| Crystal | Theory | G_VRH [GPa] | Polycrystalline Young's modulus (Hill) [GPa] | Energy relative to anatase [meV/atom] | Poisson's ratio νH in the Hill approximation | vL (polycrystal) [km/s] | Polycrystalline transverse sound velocity [km/s] | measured |
|---|---|---|---|---|---|---|---|---|
| O2Ti(B) | PET-OMAD-S (machine-learned potential) | 61.58 | 166.3 | 1.88 | 0.351 | 8.450 | 4.053 | TiO2 (rutile, P42/mnm): Poisson's ratio 0.27 (isotropic average), longitudinal speed of sound 9.21 km/s, transverse speed of sound 5.04 km/s (isotropic polycrystalline average); TiO2 (tetragonal): shear modulus 113 GPa (293 K, polycrystal average from single-crystal data), Young's modulus 280 GPa |